Calculated properties

With PET-OMat, by classical dynamics, we obtain for Zr₆NiGa₂ (space group P6̄2m, #189) (element: Zr, temperature: 1200, vacancies: 2) an E_a for Zr diffusion (2% Zr-site vacancies, uMLIP-MD) of 1.10 eV.